Computed values

We ran r2SCAN meta-GGA on Ba₂NbN₃ [C2/c] and found that its r2SCAN gap without the coupling is 2.32 eV.